DFT results

Compound; Space group; Functional; Result
rhombohedral Mg₂Sn₇Te₁₀; R3̄m; r²SCAN; "density 5.67 g/cm³; energy above competing phases 50 meV/atom; cohesive energy 2.95 eV/atom; states at Fermi level 0.41 per eV per atom"
LaCd11; I41/amd; r²SCAN; "density 8.43 g/cm³; energy above competing phases 34 meV/atom; cohesive energy 1.49 eV/atom; states at Fermi level 0.32 per eV per atom"
monoclinic CsGa₃Te₄; P2/m; r2SCAN+rVV10; "density 5.01 g/cm³; energy above competing phases 41 meV/atom; cohesive energy 3.10 eV/atom"
orthorhombic GdFeSc₃₀Te₁₆Se₃₂; Pmm2; r2SCAN+rVV10; "density 4.78 g/cm³; energy above competing phases 51 meV/atom; cohesive energy 4.99 eV/atom"
La2Ag2Ti2GeO10; I4/mmm; r²SCAN; "density 6.55 g/cm³; energy above competing phases 38 meV/atom; cohesive energy 5.92 eV/atom"
trigonal Os₂Si; P3̄m1; r2SCAN+rVV10; "density 16.95 g/cm³; cohesive energy 7.38 eV/atom; states at Fermi level 0.468 per eV per atom"
cubic Co₃Sn₇; Im3̄m; r²SCAN; "density 8.68 g/cm³; energy above competing phases 126 meV/atom; cohesive energy 3.54 eV/atom; states at Fermi level 0.32 per eV per atom"
tetragonal La₂Pt₂O₅; P4₂/m; r²SCAN; "density 9.73 g/cm³; energy above competing phases -31 meV/atom; cohesive energy 6.09 eV/atom"
tetragonal bismuth pyrotitanate; P4₁2₁2; r²SCAN; "density 7.34 g/cm³; energy above competing phases 33 meV/atom; cohesive energy 5.47 eV/atom"
orthorhombic Al₄Ge₃O₁₂; P2₁2₁2; r²SCAN; "density 4.65 g/cm³; energy above competing phases 46 meV/atom; cohesive energy 5.73 eV/atom"
tetragonal Ni₂RuPt; P4/mmm; r²SCAN; "density 13.25 g/cm³; energy above competing phases 130 meV/atom; cohesive energy 5.27 eV/atom; states at Fermi level 1.03 per eV per atom"
monoclinic CrNb₅AsTe₇; Pm; r²SCAN; "density 6.93 g/cm³; energy above competing phases 44 meV/atom; cohesive energy 4.42 eV/atom; states at Fermi level 0.31 per eV per atom"
Li4Ca4Si2S5; P-3m1; r²SCAN; "density 2.26 g/cm³; energy above competing phases 14 meV/atom; cohesive energy 4.25 eV/atom"
rhombohedral NaSc₆RuI₁₂; R3; r2SCAN+rVV10; "density 4.46 g/cm³; energy above competing phases 46 meV/atom; cohesive energy 3.78 eV/atom"
FeZr6Br12; R-3; r2SCAN+rVV10; "density 4.99 g/cm³; energy above competing phases 59 meV/atom; cohesive energy 4.48 eV/atom; states at Fermi level 0.27 per eV per atom"
cubic Ca₄Pb₄FeAl₃V₄O₂₄; P4̄3m; HSE; "density 6.53 g/cm³; energy above competing phases 170 meV/atom"